Relaxed structures from a DFT study of these cases:
- an O vacancy with added F near the interface of orthorhombic HfO2(100) on amorphous SiO2
- an O vacancy near the interface of orthorhombic HfO2(100) on amorphous SiO2

They can include metastable forms and reference structures, such as a clean host or a free molecule. Learned potentials proposed many of the starting structures, and made any amorphous part.

A periodic cell (FHf50O174Si37, charge +1), relaxed in HSE06:
262
Lattice="11.2608 0 0 0.0512 11.2991 0 0 0 25.829" pbc="T T T"
O 9.658 7.975 0
O 11.179 10.232 0.028
O 6.732 1.078 0.14
O 2.881 6.016 0.15
O 4.945 7.657 0.213
O 9.29 1.901 0.287
O 0.347 6.758 0.315
O 7.249 8.844 0.276
O 4.876 4.134 0.426
O 2.463 10.92 0.386
Hf 2.43 1.834 0.933
Hf 9.097 4.107 0.931
Hf 1.1 4.95 0.923
Hf 3.563 9.292 1.075
Hf 11.277 8.574 1.163
Hf 5.901 2.781 1.343
Hf 4.636 5.877 1.252
Hf 6.824 10.691 1.251
Hf 10.448 0.606 1.422
Hf 8.217 7.375 1.392
O 4.245 1.591 1.793
O 10.887 3.696 1.839
O 8.775 10.698 1.756
O 6.568 6.175 1.863
O 1.876 8.422 1.893
O 7.696 3.315 2.405
O 2.043 3.394 2.427
O 5.36 10.058 2.425
O 0.97 1.089 2.45
O 9.922 7.898 2.532
O 8.876 5.583 2.562
O 4.188 7.893 2.645
O 6.488 1.017 2.714
O 3.274 5.572 2.658
O 11.025 10.187 2.658
O 0.767 6.104 2.928
O 5.324 3.965 3.042
O 7.514 8.604 3.014
O 3.051 10.675 3.034
O 9.795 1.613 3.107
Hf 4.626 0.507 3.601
Hf 0.295 2.827 3.59
Hf 7.045 5.075 3.609
Hf 2.454 7.295 3.588
Hf 9.265 9.658 3.685
Hf 7.943 1.801 3.995
Hf 3.444 4.049 3.994
Hf 10.313 6.258 3.966
Hf 5.663 8.557 3.967
Hf 1.288 10.833 3.966
O 3.518 1.956 4.476
O 10.336 4.208 4.508
O 5.858 6.504 4.488
O 1.279 8.746 4.489
O 8.083 11.042 4.527
O 0.535 1.279 5.027
O 7.304 3.547 5.036
O 9.563 8.048 5.006
O 2.768 5.804 5.096
O 5.086 10.317 5.054
O 1.702 3.529 5.204
O 8.476 5.77 5.171
O 3.96 8.054 5.241
O 10.694 10.328 5.229
O 6.181 1.295 5.301
O 9.146 2.003 5.738
O 4.673 4.253 5.714
O 0.196 6.511 5.7
O 6.952 8.782 5.743
O 2.477 11.035 5.726
Hf 0.117 8.585 6.211
Hf 2.326 1.785 6.266
Hf 9.119 4.036 6.262
Hf 4.566 6.325 6.255
Hf 6.865 10.861 6.274
Hf 8.128 7.311 6.459
Hf 10.355 0.623 6.587
Hf 5.843 2.872 6.626
Hf 1.389 5.112 6.622
Hf 3.674 9.643 6.614
O 10.939 3.995 7.146
O 6.413 6.218 7.093
O 1.942 8.511 7.106
O 8.678 10.704 7.149
O 4.146 1.715 7.203
O 0.85 1.145 7.596
O 9.828 7.956 7.593
O 7.602 3.489 7.675
O 3.158 5.641 7.667
O 5.468 10.189 7.723
O 8.761 5.682 7.792
O 4.267 7.945 7.842
O 11.088 10.178 7.763
O 6.559 1.183 7.939
O 2.015 3.377 7.901
O 9.749 1.887 8.324
O 0.765 6.249 8.313
O 5.258 3.937 8.418
F 7.468 8.356 8.367
O 3.117 10.764 8.373
Hf 2.485 7.381 8.839
Hf 9.357 9.634 8.811
Hf 0.205 2.887 8.906
Hf 6.907 5.243 8.877
Hf 4.792 0.643 8.959
Hf 1.272 10.78 9.147
Hf 10.179 6.369 9.16
Hf 7.906 2.104 9.272
Hf 3.433 4.011 9.332
Hf 5.531 8.701 9.381
O 1.209 8.716 9.629
O 8.663 0.212 9.688
O 5.647 6.579 9.67
O 10.282 4.348 9.8
O 7.748 10.48 9.871
O 3.554 1.937 9.985
O 0.586 1.214 10.102
O 2.726 5.798 10.229
O 9.532 8.113 10.194
O 10.717 10.289 10.329
O 7.252 3.754 10.401
O 8.374 5.955 10.363
O 4.988 10.456 10.368
O 3.831 8.156 10.492
O 6.276 1.394 10.57
O 1.613 3.515 10.591
O 4.634 4.273 11.046
O 11.267 6.537 10.994
O 6.742 8.757 11.033
O 9.14 2.262 11.113
O 2.222 10.824 11.104
Hf 4.444 6.364 11.426
Hf 0.131 8.615 11.427
Hf 2.174 1.557 11.493
Hf 9.022 4.28 11.486
Hf 10.04 0.461 11.598
Hf 6.614 10.857 11.738
Hf 1.245 5.25 11.829
Hf 8.175 7.516 11.826
Hf 5.911 3.036 12.092
O 6.344 6.274 12.171
O 1.829 8.225 12.272
Hf 3.334 9.505 12.306
O 8.444 11.07 12.357
O 10.834 3.995 12.486
O 0.32 1.504 12.605
O 3.009 5.797 12.803
O 9.844 8.184 12.838
O 3.444 0.966 12.941
O 10.935 10.316 12.897
O 8.75 5.798 12.966
O 6.038 1.236 13.085
O 4.603 7.715 13.124
O 1.917 3.299 13.233
O 7.465 3.785 13.206
O 5.145 10.33 13.179
Si 0.305 2.896 13.403
O 7.263 8.223 13.536
O 4.548 3.394 13.56
Si 6.071 7.182 13.562
O 0.809 5.842 13.742
Si 4.747 0.516 13.803
Si 10.292 9.278 13.98
Si 7.796 5.138 14.134
O 2.683 9.866 14.153
Si 2.281 6.125 14.294
Si 3.178 3.52 14.364
O 6.458 5.978 14.617
O 11.006 2.711 14.849
O 0.3 8.707 14.779
O 2.913 4.9 15.145
O 9.161 9.615 15.083
O 2.538 7.443 15.157
Si 1.864 8.92 15.155
O 4.744 0.71 15.415
O 2.84 2.364 15.447
O 8.695 4.984 15.457
O 0.365 0.317 15.951
Si 11.018 1.787 16.175
Si 4.068 1.864 16.369
O 9.474 7.366 16.398
O 5.002 3.195 16.521
O 9.462 1.603 16.555
Si 9.17 8.952 16.583
Si 9.386 5.785 16.698
O 1.782 9.524 16.669
O 10.784 5.04 17.037
Si 0.556 10.477 17.12
O 0.544 2.647 17.289
O 7.446 3.102 17.264
O 7.749 9.154 17.382
O 10.408 9.681 17.351
Si 5.999 3.619 17.723
Si 8.646 2.199 17.81
O 3.644 1.424 17.869
Si 11.041 3.827 18.094
O 6.064 5.188 18.13
O 8.598 5.589 18.075
O 0.837 0.004 18.472
O 8.025 0.974 18.64
O 9.681 3.121 18.656
Si 7.051 8.922 18.856
O 5.534 2.781 19.019
Si 7.312 5.828 18.983
O 5.438 9.059 19.144
Si 4.238 1.875 19.327
O 0.668 4.316 19.321
O 7.297 7.397 19.273
O 1.264 6.889 19.657
Si 8.414 0.104 19.936
O 7.766 9.958 19.866
Si 0.324 10.932 19.94
O 0.537 9.354 20.041
O 10.039 11.258 20.035
O 4.717 0.568 20.116
Si 1.159 5.429 20.346
O 3.284 2.679 20.375
O 7.455 5.079 20.399
O 3.07 8.715 20.379
Si 1.537 8.222 20.536
Si 4.673 8.787 20.569
O 2.628 5.111 20.902
O 0.994 0.45 21.113
O 7.968 0.924 21.227
O 5.076 4.375 21.195
O 5.185 7.444 21.32
Si 3.565 3.922 21.407
O 0.183 5.511 21.64
Si 4.692 0.191 21.692
Si 6.578 4.636 21.676
O 5.053 9.92 21.667
O 1.062 7.933 22.063
O 3.269 0.456 22.345
O 7.214 3.281 22.256
Si 7.235 1.686 22.402
Si 1.698 0.667 22.529
O 5.751 1.069 22.535
O 6.495 5.789 22.816
Si 0.452 6.616 22.796
Si 5.464 7.038 22.861
O 3.37 3.682 23.004
O 1.396 2.135 23.14
O 4.089 6.713 23.632
O 1.255 10.885 23.644
O 10.356 6.756 23.654
O 6.176 8.235 23.721
O 8.1 1.413 23.75
O 1.613 6.224 23.835
Si 2.525 2.845 24.1
Si 2.821 6.962 24.633
O 3.332 1.742 24.94
Si 7.924 1.92 25.241
Si 10.155 6.428 25.238
O 2.649 8.482 25.157
Si 5.883 8.685 25.221
Si 1.166 11.069 25.225
O 1.891 3.567 25.469
O 10.649 4.778 25.491
O 7.432 3.415 25.61
O 5.216 10.106 25.628
O 0.609 1.233 25.759
O 8.617 5.883 25.799

A periodic cell (FHf50O174Si37, charge +1), relaxed in HSE06:
262
Lattice="11.2608 0 0 0.0512 11.2991 0 0 0 25.829" pbc="T T T"
O 9.647 7.978 0.002
O 11.172 10.233 0.019
O 6.722 1.09 0.123
O 2.872 6.022 0.144
O 4.938 7.659 0.202
O 9.28 1.919 0.291
O 0.335 6.762 0.319
O 7.241 8.844 0.264
O 4.875 4.153 0.429
O 2.455 10.924 0.371
Hf 2.418 1.837 0.923
Hf 9.083 4.119 0.938
Hf 1.094 4.955 0.921
Hf 3.555 9.296 1.058
Hf 11.259 8.579 1.163
Hf 6.812 10.696 1.227
Hf 5.895 2.792 1.336
Hf 4.617 5.893 1.258
Hf 10.441 0.613 1.403
Hf 8.203 7.384 1.398
O 8.764 10.708 1.738
O 4.238 1.599 1.771
O 10.871 3.717 1.845
O 6.545 6.203 1.891
O 1.862 8.426 1.876
O 0.952 1.103 2.434
O 7.68 3.331 2.403
O 2.027 3.398 2.422
O 5.34 10.053 2.39
O 9.905 7.906 2.542
O 3.235 5.567 2.642
O 8.852 5.599 2.582
O 4.167 7.882 2.627
O 11.009 10.197 2.643
O 6.484 1.016 2.687
O 0.733 6.112 2.944
O 5.309 3.974 3.049
O 7.499 8.621 3
O 3.032 10.678 3.004
O 9.789 1.625 3.097
Hf 4.61 0.5 3.569
Hf 0.276 2.846 3.59
Hf 7.023 5.105 3.629
Hf 2.423 7.304 3.574
Hf 9.254 9.673 3.671
Hf 1.271 10.838 3.946
Hf 7.948 1.803 3.967
Hf 3.43 4.044 3.981
Hf 10.283 6.274 3.991
Hf 5.643 8.542 3.951
O 3.495 1.958 4.434
O 10.302 4.228 4.528
O 5.794 6.485 4.521
O 1.255 8.749 4.473
O 8.096 11.059 4.511
O 0.516 1.291 5.002
O 7.282 3.547 5.022
O 9.565 8.094 5.035
O 5.058 10.299 5.005
O 2.756 5.797 5.078
O 6.172 1.255 5.226
O 1.68 3.537 5.199
O 8.428 5.822 5.224
O 3.905 8.054 5.223
O 10.693 10.35 5.223
O 0.18 6.534 5.714
O 6.949 8.786 5.671
O 2.422 11.015 5.703
O 9.106 2.03 5.753
O 4.661 4.243 5.753
Hf 2.288 1.77 6.241
Hf 4.439 6.319 6.241
Hf 0.126 8.63 6.235
Hf 9.047 4.068 6.271
Hf 6.845 10.831 6.251
Hf 5.84 2.772 6.519
Hf 8.224 7.483 6.54
Hf 10.325 0.627 6.573
Hf 1.312 5.106 6.624
Hf 3.655 9.661 6.599
O 4.124 1.51 7.04
F 6.436 6.312 7.063
O 1.939 8.537 7.123
O 8.663 10.761 7.133
O 10.864 3.973 7.166
O 0.816 1.145 7.575
O 3.021 5.712 7.604
O 9.928 7.969 7.624
O 5.417 10.194 7.638
O 7.477 3.536 7.699
O 8.748 5.744 7.816
O 4.309 7.909 7.809
O 11.01 10.204 7.792
O 6.545 1.137 7.884
O 1.967 3.368 7.917
O 0.758 6.24 8.347
O 7.541 8.52 8.298
O 9.703 1.783 8.383
O 4.93 3.296 8.353
O 3.078 10.745 8.38
O 5.152 4.691 8.531
Hf 2.506 7.409 8.844
Hf 4.723 0.659 8.906
Hf 0.149 2.868 8.919
Hf 9.209 9.721 8.864
Hf 7.103 5.284 9.019
Hf 1.222 10.794 9.134
Hf 10.222 6.43 9.191
Hf 7.878 1.938 9.318
Hf 5.713 8.708 9.27
Hf 3.288 3.96 9.448
O 1.198 8.732 9.626
O 5.83 6.673 9.697
O 10.262 4.342 9.812
O 8.246 11.251 9.918
O 3.44 1.875 9.999
O 0.603 1.23 10.096
O 2.726 5.841 10.249
O 9.585 8.163 10.217
O 5.156 10.47 10.215
O 10.669 10.36 10.332
O 7.287 3.757 10.378
O 8.458 5.982 10.442
O 3.904 8.168 10.473
O 6.163 1.494 10.574
O 1.583 3.547 10.634
O 7.01 8.966 10.935
O 11.275 6.56 11.019
O 9.095 2.221 11.134
O 4.616 4.264 11.067
O 2.209 10.783 11.127
Hf 4.47 6.388 11.396
Hf 0.15 8.664 11.421
Hf 2.141 1.5 11.535
Hf 9.043 4.266 11.523
Hf 6.713 10.957 11.63
Hf 9.953 0.43 11.654
Hf 1.254 5.3 11.874
Hf 8.224 7.577 11.851
Hf 5.892 3.056 12.118
O 6.378 6.335 12.144
O 1.845 8.183 12.257
Hf 3.356 9.458 12.293
O 10.84 4.007 12.518
O 8.443 11.057 12.548
O 0.268 1.502 12.608
O 3.057 5.795 12.824
O 3.466 0.976 12.945
O 9.894 8.178 12.866
O 10.977 10.304 12.906
O 8.771 5.809 12.988
O 5.187 10.355 13.037
O 6.08 1.263 13.086
O 4.62 7.729 13.106
O 7.474 3.807 13.202
O 1.911 3.273 13.261
Si 0.299 2.886 13.42
Si 6.09 7.205 13.549
O 7.272 8.254 13.532
O 4.55 3.39 13.588
Si 4.793 0.499 13.756
O 0.851 5.849 13.784
Si 10.346 9.271 14.005
Si 7.807 5.155 14.139
O 2.746 9.835 14.151
Si 2.335 6.11 14.32
Si 3.176 3.488 14.387
O 6.461 5.995 14.599
O 0.36 8.702 14.795
O 11.004 2.692 14.868
O 9.214 9.597 15.107
O 2.924 4.868 15.173
O 2.601 7.428 15.182
Si 1.925 8.905 15.167
O 4.775 0.665 15.377
O 2.857 2.32 15.46
O 8.683 4.983 15.474
O 0.394 0.294 15.953
Si 11.034 1.758 16.188
Si 4.106 1.81 16.349
O 9.507 7.347 16.417
O 5.035 3.147 16.502
O 9.483 1.551 16.578
Si 9.213 8.935 16.605
Si 9.4 5.767 16.711
O 1.842 9.521 16.676
O 10.791 5.004 17.032
Si 0.603 10.458 17.125
O 0.557 2.62 17.303
O 7.472 3.078 17.256
O 7.79 9.146 17.399
O 10.462 9.652 17.367
Si 6.02 3.59 17.706
Si 8.656 2.165 17.817
O 3.691 1.373 17.854
Si 11.046 3.799 18.1
O 6.084 5.162 18.107
O 8.622 5.573 18.093
O 0.933 11.285 18.475
O 8.009 0.956 18.65
O 9.689 3.09 18.664
Si 7.069 8.909 18.863
O 5.55 2.767 19.009
Si 7.318 5.808 18.976
O 5.456 9.06 19.147
Si 4.258 1.854 19.314
O 0.662 4.304 19.327
O 7.291 7.376 19.264
O 1.258 6.881 19.657
Si 8.425 0.087 19.94
O 7.79 9.933 19.883
Si 0.339 10.927 19.933
O 10.055 11.264 20
O 4.737 0.56 20.124
O 0.537 9.349 20.053
O 3.29 2.665 20.347
Si 1.153 5.421 20.346
O 7.452 5.064 20.396
O 3.073 8.703 20.366
Si 1.54 8.213 20.536
Si 4.677 8.779 20.563
O 2.623 5.097 20.894
O 0.999 0.451 21.107
O 7.993 0.899 21.24
O 5.072 4.36 21.18
O 5.187 7.432 21.31
Si 3.562 3.905 21.387
O 0.178 5.506 21.641
Si 4.697 0.181 21.697
Si 6.572 4.62 21.668
O 5.041 9.906 21.672
O 1.072 7.923 22.064
O 7.21 3.264 22.243
O 3.273 0.462 22.344
Si 7.246 1.67 22.401
Si 1.7 0.667 22.523
O 5.767 1.045 22.543
O 6.485 5.77 22.81
Si 0.446 6.612 22.796
Si 5.46 7.024 22.852
O 3.367 3.671 22.987
O 1.389 2.134 23.134
O 4.081 6.708 23.62
O 1.253 10.882 23.633
O 10.351 6.761 23.656
O 6.177 8.219 23.711
O 8.114 1.419 23.752
O 1.603 6.214 23.838
Si 2.517 2.848 24.091
Si 2.815 6.961 24.623
O 3.324 1.748 24.934
O 2.644 8.483 25.141
Si 7.919 1.933 25.237
Si 10.145 6.432 25.239
Si 5.878 8.682 25.205
Si 1.158 11.069 25.212
O 1.88 3.573 25.462
O 10.636 4.783 25.491
O 7.424 3.427 25.606
O 5.21 10.107 25.601
O 0.598 1.234 25.741
O 8.605 5.891 25.808

A periodic cell (FHf50O174Si37, net moment 1 μB), relaxed in HSE06:
262
Lattice="11.2608 0 0 0.0512 11.2991 0 0 0 25.829" pbc="T T T"
O 9.657 7.964 0.01
O 11.183 10.211 0.03
O 6.726 1.071 0.139
O 2.888 6.005 0.15
O 4.947 7.64 0.223
O 9.287 1.895 0.284
O 0.355 6.758 0.32
O 7.248 8.835 0.28
O 4.878 4.138 0.413
O 2.462 10.912 0.388
Hf 2.414 1.826 0.943
Hf 9.094 4.103 0.941
Hf 1.108 4.953 0.951
Hf 3.561 9.289 1.097
Hf 11.266 8.564 1.185
Hf 5.888 2.783 1.34
Hf 4.634 5.865 1.28
Hf 6.815 10.684 1.257
Hf 10.438 0.596 1.426
Hf 8.209 7.364 1.405
O 4.233 1.594 1.791
O 10.884 3.694 1.84
O 8.765 10.692 1.753
O 6.57 6.167 1.869
O 1.869 8.419 1.896
O 0.959 1.078 2.445
O 7.68 3.308 2.4
O 2.031 3.382 2.425
O 5.343 10.045 2.419
O 9.907 7.887 2.547
O 3.227 5.565 2.645
O 8.869 5.573 2.572
O 6.467 1.006 2.705
O 4.175 7.878 2.655
O 11.008 10.181 2.664
O 0.745 6.103 2.936
O 5.306 3.989 3.02
O 7.501 8.602 3.012
O 3.038 10.668 3.026
O 9.78 1.61 3.09
Hf 4.613 0.501 3.608
Hf 0.278 2.822 3.6
Hf 7.05 5.065 3.632
Hf 2.434 7.3 3.61
Hf 9.25 9.646 3.699
Hf 7.925 1.792 3.99
Hf 3.43 4.049 3.995
Hf 10.298 6.24 4
Hf 5.656 8.548 3.979
Hf 1.277 10.823 3.975
O 3.505 1.955 4.466
O 10.329 4.191 4.515
O 5.854 6.499 4.48
O 1.263 8.755 4.502
O 8.055 11.027 4.52
O 0.518 1.274 5.022
O 7.287 3.528 5.031
O 9.542 8.04 5.022
O 5.068 10.307 5.042
O 2.77 5.804 5.088
O 1.695 3.533 5.199
O 8.483 5.734 5.2
O 3.947 8.045 5.242
O 10.67 10.326 5.238
O 6.155 1.287 5.292
O 9.131 1.971 5.688
O 4.655 4.241 5.705
O 0.204 6.535 5.699
O 2.47 11.047 5.713
O 6.936 8.768 5.753
Hf 2.316 1.792 6.265
Hf 9.122 3.969 6.324
Hf 4.57 6.316 6.261
Hf 0.068 8.598 6.26
Hf 6.838 10.86 6.277
Hf 8.123 7.292 6.483
Hf 10.339 0.621 6.596
Hf 5.829 2.866 6.639
Hf 1.395 5.143 6.622
Hf 3.643 9.64 6.611
O 10.972 4.064 7.119
O 6.406 6.141 7.063
O 1.919 8.525 7.11
O 4.13 1.708 7.207
O 8.637 10.732 7.173
O 0.832 1.157 7.58
O 9.796 7.974 7.625
O 7.56 3.472 7.672
O 3.159 5.654 7.667
O 5.414 10.197 7.697
O 8.765 5.654 7.819
O 4.271 7.955 7.838
O 11.024 10.201 7.788
O 6.542 1.161 7.938
O 2.019 3.389 7.891
O 9.729 2.096 8.157
O 0.76 6.273 8.318
F 7.411 8.144 8.335
O 5.234 3.939 8.414
O 3.081 10.77 8.359
Hf 2.494 7.392 8.846
Hf 0.204 2.93 8.879
Hf 6.908 5.223 8.882
Hf 4.76 0.623 8.964
Hf 9.223 9.782 8.951
Hf 1.229 10.788 9.135
Hf 10.16 6.433 9.161
Hf 7.948 2.012 9.285
Hf 3.429 4.016 9.334
Hf 5.562 8.726 9.356
O 1.232 8.717 9.635
O 8.94 0.339 9.71
O 5.653 6.582 9.667
O 7.223 10.085 9.719
O 10.306 4.376 9.815
O 3.535 1.943 9.967
O 0.549 1.248 10.066
O 2.727 5.807 10.229
O 9.482 8.169 10.238
O 7.262 3.736 10.388
O 8.383 5.968 10.381
O 10.775 10.258 10.358
O 4.826 10.447 10.44
O 6.246 1.377 10.538
O 3.848 8.148 10.493
O 1.615 3.532 10.592
O 4.641 4.278 11.041
O 11.259 6.569 10.995
O 6.708 8.731 11.139
O 2.17 10.852 11.096
O 9.095 2.292 11.199
Hf 4.463 6.374 11.417
Hf 0.166 8.632 11.447
Hf 9.994 0.466 11.543
Hf 2.15 1.568 11.474
Hf 9.033 4.287 11.476
Hf 6.588 10.883 11.671
Hf 1.241 5.269 11.815
Hf 8.246 7.497 11.883
Hf 5.922 3.051 12.076
O 6.371 6.273 12.172
Hf 3.376 9.56 12.215
O 1.872 8.264 12.27
O 8.422 10.954 12.28
O 10.841 4.023 12.496
O 0.311 1.522 12.577
O 3.016 5.804 12.786
O 3.462 0.983 12.901
O 9.903 8.162 12.889
O 10.925 10.34 12.898
O 8.771 5.79 12.993
O 6.054 1.256 13.064
O 4.629 7.713 13.12
O 1.916 3.313 13.23
O 7.457 3.792 13.22
O 5.174 10.346 13.159
Si 0.305 2.901 13.387
O 4.556 3.413 13.555
Si 6.085 7.173 13.562
O 7.294 8.196 13.565
O 0.821 5.889 13.729
Si 4.759 0.529 13.773
Si 10.327 9.304 13.99
Si 7.796 5.131 14.145
O 2.742 9.907 14.112
Si 3.181 3.548 14.346
Si 2.298 6.159 14.271
O 6.459 5.97 14.628
O 11.018 2.711 14.842
O 0.348 8.768 14.796
O 2.916 4.928 15.131
O 2.574 7.476 15.133
Si 1.928 8.967 15.115
O 9.191 9.621 15.1
O 4.756 0.735 15.389
O 2.851 2.395 15.44
O 8.696 4.981 15.473
O 0.384 0.324 15.95
Si 11.034 1.791 16.166
Si 4.083 1.884 16.345
O 9.505 7.363 16.408
O 5.024 3.209 16.519
O 9.478 1.604 16.556
Si 9.215 8.952 16.591
O 1.856 9.562 16.644
Si 9.401 5.783 16.702
O 10.798 5.035 17.041
Si 0.608 10.477 17.106
O 0.557 2.645 17.288
O 7.464 3.104 17.275
O 7.797 9.156 17.403
O 10.465 9.668 17.354
Si 6.015 3.622 17.725
O 3.658 1.439 17.849
Si 8.663 2.196 17.812
Si 11.057 3.822 18.096
O 6.084 5.191 18.139
O 8.62 5.591 18.086
O 0.931 11.296 18.469
O 8.038 0.973 18.642
O 9.698 3.115 18.662
Si 7.081 8.921 18.866
O 5.545 2.782 19.019
Si 7.333 5.828 18.991
O 5.464 9.051 19.145
Si 4.243 1.878 19.313
O 0.681 4.312 19.326
O 7.324 7.396 19.288
O 1.28 6.884 19.66
Si 8.438 0.106 19.937
O 7.784 9.962 19.882
Si 0.351 10.929 19.929
O 0.557 9.351 20.039
O 10.064 11.257 20.011
O 4.706 0.561 20.098
O 3.294 2.679 20.369
O 7.466 5.077 20.407
Si 1.171 5.425 20.352
O 3.088 8.706 20.38
Si 1.552 8.217 20.54
Si 4.693 8.782 20.568
O 2.641 5.106 20.906
O 1.008 0.443 21.113
O 8.006 0.929 21.231
O 5.087 4.364 21.206
O 5.203 7.442 21.324
Si 3.574 3.914 21.414
O 0.193 5.511 21.644
Si 4.696 0.192 21.676
Si 6.589 4.633 21.684
O 5.069 9.923 21.658
O 1.068 7.931 22.063
O 3.278 0.448 22.343
O 7.236 3.28 22.257
Si 7.251 1.685 22.399
Si 1.706 0.66 22.535
O 5.762 1.078 22.502
O 6.506 5.786 22.82
Si 0.46 6.615 22.804
Si 5.471 7.034 22.869
O 3.37 3.672 23.007
O 1.4 2.13 23.137
O 4.094 6.704 23.627
O 1.262 10.877 23.646
O 10.364 6.753 23.662
O 6.177 8.231 23.729
O 8.095 1.401 23.755
O 1.625 6.223 23.834
Si 2.521 2.841 24.111
Si 2.832 6.956 24.642
O 3.326 1.733 24.943
Si 7.92 1.914 25.247
Si 10.16 6.422 25.249
O 2.664 8.477 25.157
Si 5.88 8.673 25.234
Si 1.165 11.054 25.23
O 1.885 3.563 25.475
O 10.653 4.777 25.502
O 7.43 3.41 25.605
O 5.212 10.095 25.631
O 0.601 1.218 25.753
O 8.618 5.876 25.803
